Within r2SCAN meta-GGA, an O atom (bonded to 2 In and 1 Ga; 3.44 Å from the defect) at an O vacancy (charge +2; the missing O was bonded to 1 In and 2 Ga; nearest metals In at 2.3 Å, Ga at 2.5 Å, Zn at 2.9 Å, Ga at 3.1 Å and Ga at 3.5 Å) in a-InGaZnO₄ (low density, 5.53 g/cc) (remark: such values missed their lab check; a learned potential made the glass) is found to have a quadrupole coupling C_Q of ¹⁷O of 5.01 MHz and a field-gradient asymmetry η of 0.53.